Computed values

r2SCAN+D3(BJ) predicts that monoclinic C₁₂H₁₂S₄ (P2₁/c) (under 2 GPa pressure) (remark: without LO-TO splitting) has a highest Γ-point phonon frequency of 3130 cm-1. LDA gives monoclinic Cl1 P1 Se1 (P2₁/m) (remark: without LO-TO splitting) a highest Γ-point phonon frequency of 391 cm-1. GGA-PBEsol gives D022 TaAl3 (I4/mmm) (remark: without LO-TO splitting) a highest Γ-point phonon frequency of 361 cm-1. PET-OMAD-S (machine-learned potential) gives Zr3Sb4 (I4/mmm) (remark: without LO-TO splitting) a highest Γ-point phonon frequency of 213 cm-1. PET-OMat-S (machine-learned potential) gives cubic Ca1 F6 Mo1 (Fm-3m) (remark: without LO-TO splitting) a highest Γ-point phonon frequency of 604 cm-1. GGA-PBEsol gives rhombohedral Ba1 Nb1 Sb2 (R-3m) (remark: without LO-TO splitting) a highest Γ-point phonon frequency of 206 cm-1. MACE-MPA-0 (machine-learned potential) predicts that Hf2Ir3Ni3 (Pmmm) (remark: without LO-TO splitting) has a highest Γ-point phonon frequency of 208 cm-1. LDA predicts that Ni2GeSe4 (Fd-3m) (remark: without LO-TO splitting) has a highest Γ-point phonon frequency of 258 cm-1.